Simulation summary

PET-OMat-S (machine-learned potential) gives WMoO₆ in P4/mmm, no. 123 (P = 3 GPa) a lowest optical phonon at the zone centre (negative if imaginary) of -297.3 cm⁻¹.